Computed values

Crystal  Symmetry  Case  Method  Remark  Result
amorphous indium-zinc oxide (1:3 In:Zn)  -  H on metal at an O vacancy holding one H (charge +1)  HSE06 on r2SCAN geometries  such values missed their lab check, which had only other elements; a learned potential made the glass; some sites aren't minima in HSE06; some sites include a lasting rearrangement of the glass  size of the quadrupole coupling C_Q of ²H, mean over the 8 sites where it's bonded to 2 Zn 0.052 MHz
aqueous reaction in which H<sub>2</sub>SO<sub>5</sub> oxidizes the silicon–silicon bond of SiHF-Si on an edge of the hydrogen-capped ten-silicon cage representing the silicon (100) face  -  3 further explicit waters, etchant at 1 mol/L, its parts already together, multistep oxidation  PBE0-D3(BJ)/SMD//B3LYP-D4  this method missed its lab check  ΔG(separated reactants → reactant complex) at 25 °C 30.2 kJ mol⁻¹; first transition-state free energy with respect to infinitely separated reactants (silicon–oxygen bond formation and hydrogen transfer, 25 °C) 89.1 kJ mol⁻¹; Gibbs free energy of the intermediate (adduct) relative to the separated reactants at 25 °C 79.8 kJ mol⁻¹; Gibbs free energy of TS2 (Si–O formation, Si–Si and O–O cleavage, H transfer) relative to the separated reactants at 25 °C 89.2 kJ mol⁻¹; Gibbs free energy of the product complex relative to the separated reactants at 25 °C -453.3 kJ mol⁻¹
zinc-blende gallium arsenide  -  vacancy–Sn defect pair (VAs–SnGa), net spin 0 μB at charge 0 and 1 μB at charge -1  HISS  the same atoms are lower as another defect; such values missed their lab check  E(q = 0, R<sub>eq</sub> of q = -1) − E(q = 0, R<sub>eq</sub> of q = 0) 0.36 eV; S (q = 0, from the q = -1 geometry) 29; effective phonon energy ħΩ in charge state 0, along the 0/-1 configuration coordinate 12 meV; E(q = -1, R<sub>eq</sub> of q = 0) − E(q = -1, R<sub>eq</sub> of q = -1) 0.49 eV; S (q = -1, from the q = 0 geometry) 36; effective phonon energy ħΩ in charge state -1, along the 0/-1 configuration coordinate 13 meV
the reaction RhCp(CO)2* → RhCp(CO)* + CO* on Rh(211) precovered with 7.3 CO per nm²  -  1.78 nm² cell  harmonic transition-state theory on optB88-vdW//rev-vdW-DF2  the same calculation in rev-vdW-DF2 missed its lab check on clean surfaces' barriers; may be too fast, as any rise to the separated fragments isn't counted  log10(k<sub>f</sub>/s⁻¹) at 200 °C 11.7; log10(k<sub>f</sub>/s⁻¹) at 300 °C 12.0; log10(k<sub>f</sub>/s⁻¹) at 400 °C 12.1; log10 γ (reaction probability per gas-phase collision with the surface, no blocking by the layer, 300 °C) 0.0
alpha-alumina  R-3c  Re replacing Al (ReAl), charge -1, spin 1/2, about C1 symmetry, nucleus: Al with 6 O at 1.81 to 1.99 Å, 3.51 Å from the atom with the most spin  DD-PBE0 on HSE06 geometries  -  aluminum-27 nuclear quadrupole coupling eQV_zz/h -4.17 MHz; spin-up minus spin-down electron count in the atom's Voronoi cell 0.001 electrons
amorphous gallium-zinc oxide (1:5 Ga:Zn)  -  O atom (bonded to 4 Zn; 2.75 Å from the defect) at interstitial H (charge -1; as H on metal; nearest metals Zn at 1.6 Å, Zn at 1.6 Å, Zn at 2.8 Å, Zn at 2.9 Å and Zn at 3.2 Å)  LAK on r2SCAN geometries  such values missed their lab check; a learned potential made the glass; usually not the lowest form at this charge; includes a lasting rearrangement of the glass  ¹⁷O quadrupolar coupling constant C_Q -2.51 MHz
•N≡Ga3 dangling bond with an added F, near the interface of Al<sub>2</sub>SiO<sub>5</sub> on GaN(0001)  -  1.2 Å into the GaN from interface 2, the N face, (000-1), of GaN against Al2SiO5  TASK  one site in one model; one charge is only metastable; a lower structure may be missing; the passivant doesn't stay bonded at the defect; the defect moves or rebonds away from this site; its depth differs with its charge; the same calculation in HSE06 missed its lab check  E<sub>t</sub> − E<sub>v</sub> (0/-1), GaN -0.67 eV
aminated m-HfO<sub>2</sub>(001) with 3.8 bridging NH<sub>2</sub>/nm² and 3.8 bridging OH/nm²  -  O atom (bonded to N of the surface) of reacted O3 (split into HO2 (with H from the slab, on Hf) and H2NO (with NH2 from the slab, with no bond to the surface)), coverage 0.95 per nm²  r2SCAN on r2SCAN+rVV10 geometries  the surface is metastable, as it has a lower form; other products may be lower  O Bader charge (ground state) -0.44 e
rutile titanium dioxide  -  Rh replacing Ti (RhTi), charge +1, spin 1, about Cs symmetry, nucleus: Ti with 6 O at 1.92 to 2.04 Å, 2.99 Å from the atom with the most spin, mean of 2 alike  HSE  -  spin-up minus spin-down electron count in the atom's Voronoi cell -0.008 electrons; p-projected spin magnetization within the atom's PAW sphere -0.001 electrons; d-projected spin magnetization within the atom's PAW sphere -0.007 electrons
bond cleavage in Al(CH<sub>3</sub>)<sub>2</sub>Cl* yielding Al(CH<sub>3</sub>)<sub>2</sub>* and Cl* on the Al/Ni-terminated (110) facet of NiAl decorated with Ni adatoms at 22.4 nm⁻²  -  0.94 nm² cell  rev-vdW-DF2  this method missed its lab check on clean surfaces' barriers; the surface itself rearranges; the layer rearranges into a higher form than its reference, and a lower one may exist  E<sub>a</sub>,app (from the gas-phase reactant) -1.95 eV; ΔΔE_TS (covered − clean, each vs. gas phase) -0.99 eV
amorphous indium-zinc oxide (2:1 In:Zn)  -  O atom (neighbours Zn at 2.10 Å (which has 4 O), In at 2.11 Å (4 O), In at 2.11 Å (6 O), In at 2.32 Å (6 O); 2.59 Å from the defect) at interstitial H (charge -1; as H on metal; nearest metals Zn at 1.9 Å, In at 2.0 Å, Zn at 2.1 Å, Zn at 2.8 Å and In at 3.3 Å)  LAK ΔSCF on r2SCAN geometries  not checked against measurements; a learned potential made the glass; usually not the lowest form at this charge; without the cell's charged background, about 0.2 eV higher per unit of positive charge  oxygen 1s core-level binding energy minus its mean value in the film without defects -0.38 eV
Cl adsorbed on clean Pd(111), coverage 7.6 nm⁻²  -  reaction 1/2 Cl2(g) → Cl(surface), 0.79 nm² cell  rev-vdW-DF2//r2SCAN+rVV10  r2SCAN+rVV10 missed its lab check; its electronic state is in doubt; r2SCAN+rVV10's magnetism here may be an artefact  mean energy of reaction for building up this coverage from zero -1.46 eV; incremental reaction energy, averaged from 5.1 per nm² up to this coverage -0.82 eV
wurtzite ZnO with Ga on 12.5% of the cation sites and compensating vacancies on 6.25% of the cation sites  -  stress-free, one quasi-random Zn39Ga6O48 cell, single domain  HSE  not checked against measurements  elastic tensor component C<sub>11</sub> 186 GPa; elastic tensor component C<sub>12</sub> 102 GPa; elastic tensor component C<sub>13</sub> 85 GPa; elastic tensor component C<sub>33</sub> 181 GPa; elastic tensor component C<sub>44</sub> 42 GPa
hydroxylated m-ZrO<sub>2</sub>(-111) at a bridging OH coverage of 4.5 nm⁻²  -  C atom (bonded to 2 O and C) of intact adsorbed tBuCOOH, coverage 0.75 per nm²  r2SCAN ΔSCF on r2SCAN+rVV10 geometries  its lab check passed, but had no case like this; at best metastable, as a reacted form is lower; less sure, as electrons probably drifted into a level that the hole pulls down  C 1s binding energy (referenced to the vacuum level of the adsorbate-free surface, calibrated to one measured line) 293.75 eV
the gas-phase ion-pair formation e⁻ + BCpMe2 → BMe2⁺ + Cp⁻ + e⁻  -  -  CCSD(T)//ωB97X-D3(BJ)  not checked against measurements  thermodynamic threshold energy at 0 K 7.96 eV
Si on one Ti site 2.2 Å below the TiN(100) surface  -  -  rev-vdW-DF2  this method missed its lab check on pure metals; run without spin, though it may be magnetic  Si-for-Ti substitution energy vs. solid silicon and titanium 4.01 eV
YAl3N4  Cm  Au on Al's site, an ordered alloy, on the 2a site with 4 N neighbours at a mean 1.96 Å, in the growth that favours it most, with chemical potentials relative to the elements of -0.05 eV for Au and -2.23 eV for Al  r2SCAN with HSE06 band edges  the host itself is unstable; the chemical potentials are unsure; not checked against measurements  E<sub>f</sub>(q = +2, E<sub>F</sub> = E<sub>VBM</sub>) 3.19 eV; E<sub>f</sub>(q = +1, E<sub>F</sub> = E<sub>VBM</sub>) 3.79 eV; E<sub>f</sub>(q = 0, E<sub>F</sub> = E<sub>VBM</sub>) 4.41 eV; E<sub>f</sub>(q = -1, E<sub>F</sub> = E<sub>VBM</sub>) 5.35 eV; E<sub>f</sub>(q = -2, E<sub>F</sub> = E<sub>VBM</sub>) 7.04 eV; E<sub>f</sub>(q = -3, E<sub>F</sub> = E<sub>VBM</sub>) 11.44 eV
4H-SiC  P63mc  S on C's site next to interstitial F, 4H polytype, charge 0, spin 1/2, on the hexagonal site of C, about Cs symmetry, nucleus: F with 3 Si at 1.88 to 1.95 Å, part of the defect, 4.38 Å from the atom with the most spin  PBEsol on HSE06 geometries  probably depends on the cell's size; a mean over unlike nuclei or directions; in a test radical the isotropic part was over 25% off the all-electron value  ¹⁹F isotropic hfc constant 1.80 MHz; axial component b of the fluorine-19 hyperfine interaction (A∥ = a<sub>iso</sub> + 2b) 2.59 MHz
reaction (MeCp)* → cyclo[C(CH2)CHCHCHCH]* + H* on Si-terminated HfSi(210) (axes b < c < a)  -  -  r2SCAN+rVV10//rev-vdW-DF2  not checked against measurements  reaction energy with each species adsorbed separately 0.28 eV
twin boundary on the (22-47) plane of WC-type TaN  -  -  PBEsol + Landauer transport  the same calculation in r2SCAN missed its lab check on pure metals' clean boundaries; a lower structure may exist; sensitive to the cell, as the crystal has few channels  spin-up specific resistance 86.5 fΩ m²; spin-down specific resistance 90.4 fΩ m²
palladium silicide  P-62m  Mo replacing Si (MoSi), the lowest of the inequivalent sites  r²SCAN  -  partial charge on molybdenum from Bader analysis 0.91 e; Mo magnetic moment 0 Bohr magnetons; trace of the relaxation volume tensor 7.1 Å^3; nearest Mo–Pd separation 2.56 Å; nearest Mo–Si separation 2.61 Å
α-cristobalite SiO2(101) with 4.9 NH2 per nm²  -  etch step (*O)3Si(NH2) + HF(g) + HF(g) → (*O)2SiF(NH2) + *OH + HF(g) (HF breaking the Si-O back bond, with a second HF as the proton's relay), 1.63 nm² cell  transition-state theory on HSE06-D3(BJ)//r2SCAN+rVV10 with a CCSD(T) cluster correction  r2SCAN+rVV10 missed its lab check on barriers; a higher saddle may lie on the way; the products lie above the transition state; the surface is metastable, as it has a lower form  log10 k (k in s⁻¹, reaction from the adsorbed state, 25 °C) -16.2; log10 k (k in s⁻¹, reaction from the adsorbed state, 250 °C) -4.0; log10 k (k in s⁻¹, reaction from the adsorbed state, 600 °C) 2.4
the reaction RuCp2* → Ru(Cp)* + (Cp)* on Ru(0001) precovered with 3.8 CO per nm²  -  1.59 nm² cell  rev-vdW-DF2  the saddle is mainly another motion than the bond's breaking  ruthenium-carbon distance in the activated complex (bond being broken) 2.21 Å; absolute value of the transition-state imaginary frequency, frozen slab 77 cm⁻¹; q<sub>ads</sub>(TS), net Bader charge 0.10 e; zero-point energy correction to the forward activation energy -0.08 eV
single Cl-for-O substitution in an amorphous oxide with cation composition In:Ga:Zn = 10:1:1  -  mean over sites  HISS  a learned potential made the glass; not checked against measurements; the sites that gave a value needn't be typical  O vacancy filling energy relative to ½Cl<sub>2</sub> (q = 0 empty, q = +1 filled, E<sub>F</sub> at the CBM, negative if exothermic) -2.02 eV
2H-phase MoTe<sub>2</sub> (P63/mmc) with 1.56% N-for-Te substitution (dopant concentration 4.1×10²⁰ cm⁻³)  -  bulk layered crystal, periodic array of neutral dopants, at the undoped r2SCAN+rVV10 lattice, no spin-orbit coupling  LAK on r2SCAN+rVV10 geometries  not checked against measurements  total magnetic moment per dopant 0.98 Bohr magnetons; magnetisation projected onto the N atom 0.13 Bohr magnetons; contribution of N's neighbours to the magnetic moment -0.14 Bohr magnetons
PH3 adsorbed on bare rutile GeO2(110)  -  coverage 0.93 per nm², intact  RPBE-D3//r2SCAN+rVV10  not checked against measurements; depends on the slab's thickness  E<sub>ad</sub> (negative values indicate attraction to the surface) -0.95 eV
silicon-rich hydrogenated amorphous silicon nitride (SiN:H) with 13% H (modelled as Si52N56H16)  -  reaction Si-Si + NH3 → Si-NH2 + H-Si of one molecule with one Si-Si bond, at one 2.6 Å bond picked for a low transition state, with the attacked Si bonded to 2 N and 2 Si, and the leaving Si to 1 N and 3 Si at angles of 109°, 112° and 126° to the bond  r2SCAN+rVV10  the glass is a bond-switching model; a higher saddle may lie on the way  ΔE<sub>ZPE</sub> at the TS (vs. free gas + empty glass) -0.04 eV
an O vacancy near the interface of amorphous La2O3 on amorphous HfO2  -  5.7 Å into the amorphous La2O3 from interface 1, at a site bonded to 4 La  HSE  one site in one model; the glass itself may hold the carrier; includes a wider rearrangement of the stack; not converged with the cell's size; this method missed its lab check; includes rebonding  ε<sub>vert</sub>(-2→-1) − E<sub>VBM</sub>(a-La<sub>2</sub>O<sub>3</sub>) 3.95 eV; Franck-Condon relaxation energy in charge state -1 after the vertical transition from -2 0.43 eV; configuration-coordinate difference ΔQ between the -1 and -2 charge states 9.3 amu^½ Å
clean Ge(111)-(2×2) adatom reconstruction  -  neutral Se atom on Ge's site, 1.66 nm² cell  rev-vdW-DF2//r2SCAN+rVV10  r2SCAN+rVV10 missed its lab check; includes a rearrangement of the surface  energy of segregation from the sixth to the first (top) atomic layer at a site carrying an adatom, negative when favourable -1.53 eV
3C-SiC (F-43m) with Se on 3.12% of the Si sites (1.5×10²¹ cm⁻³)  -  periodic array of neutral dopants, at the undoped r2SCAN lattice, site symmetry -43m, no spin-orbit coupling  TASK on r2SCAN geometries  the same calculation in HSE06 missed its lab check; another form is close in energy, and other methods may prefer it  optical effective mass of the undoped host in the rigid-band approximation at the same electron concentration 0.385 m_0; unscreened plasma frequency ħω_p (rigid-band model of the undoped host, same electron density) 3.29 eV
gaseous MgH(NEtMe)  -  name: (ethylmethylamido)hydridomagnesium  G0W0@ωB97X-D3(BJ)//ωB97X-D3(BJ)  not checked against measurements  vertical ionization energy from occupied level 8 (counted from the HOMO, degenerate levels as one) 14.9 eV; vertical ionization energy from occupied level 9 (counted from the HOMO, degenerate levels as one) 15.6 eV; vertical ionization energy from occupied level 10 (counted from the HOMO, degenerate levels as one) 15.9 eV; vertical ionization energy from occupied level 11 (counted from the HOMO, degenerate levels as one) 19.2 eV; vertical ionization energy from occupied level 12 (counted from the HOMO, degenerate levels as one) 21.2 eV; vertical ionization energy from occupied level 13 (counted from the HOMO, degenerate levels as one) 24.1 eV
hexagonal lanthanum oxide  -  Zr replacing La (ZrLa), charge 0, spin 1/2, about Cs symmetry, nucleus: La with 7 O at 2.34 to 2.77 Å, 6.4 Å from the atom with the most spin, mean of 2 alike  PBEsol on HSE06 geometries  this charge is never the stable one  spin-up minus spin-down electron count in the atom's Voronoi cell 0.005 electrons